DFT results

gray selenium was studied in PET-OMat-S+D3(BJ) (machine-learned potential), where its directionally averaged lattice thermal conductivity κL at 300 K equals 2.799 W/(m·K), its κL (⊥ c, 300 K) equals 1.748 W/(m·K), its κL along the c axis at 300 K equals 4.900 W/(m·K) and its average lattice thermal conductivity of the isotopically pure crystal at 300 K equals 2.851 W/(m·K). In the lab, it shows a thermal conductivity of 2 W/(m K) (298 K), a thermal conductivity of 1.31 W/(m K) (gray, in the basal plane, 300 K) and a thermal conductivity of 4.52 W/(m K) (A8, along c).
Sc3In2AlN6 (P-3m1) was studied in TASK, where its electron effective mass m* equals 0.63 m0.
TaF2Cl2 (P2/c, #13) (at a pressure of 4.5 GPa) was studied in DFT-HSE06, where its theoretical Eg equals 0.00 eV.
Within PET-OMat-S (machine-learned potential), TiV (P2_1/m, #11) is found to have an E_form of 0.06 eV per atom.
Mg2Y2Cu2As3P (Cm, #8) was studied in DFT-PBEsol, where its lowest optical-branch frequency at the BZ center (negative for an imaginary mode) equals 58.76 cm⁻¹.
Sc2ZrIn (P4/mmm, #123) was studied in DFT-PBEsol, where its DOS near EF (about ±0.2 eV) equals 0.964 states/eV per atom and its mean Fermi velocity ⟨vF⟩ equals 2.802 10⁵ m/s.
Within DFT-HSE06, Cu2GeS2Se (Imm2, #44) ((001) plane strained biaxially by -0.5%) (remark: doubtful) is found to have a theoretical Eg of 0.78 eV.
RuO2 (P42/mnm) (+3% biaxial strain in the (110) plane, other dimensions held) was studied in DFT-PBEsol, where its DOS near EF (about ±0.2 eV) equals 0.634 states/eV per atom, its ΔE vs. the undeformed cell equals 40.61 meV/atom and its half-trace of the in-plane stress tensor (compression negative) equals 19.45 GPa.
GaAl2BAs4 (R3m) was studied in optB86b-vdW (remark: doubtful: it includes the strain energy of another functional's geometry), where its E_form equals -0.17 eV per atom.
In2GaAlP4 (Pmm2, #25) was studied in DFT-r2SCAN (remark: without LO-TO splitting), where its highest optical phonon frequency at Γ equals 430 cm⁻¹.
cubic perovskite CsCaCl3 (Pm-3m) was studied in MS-PBEl, where its E_form equals -2.34 eV per atom.
Na2Ga2SeTe3 (C2, #5) was studied in DFT (LDA), where its theoretical Eg equals 1.53 eV.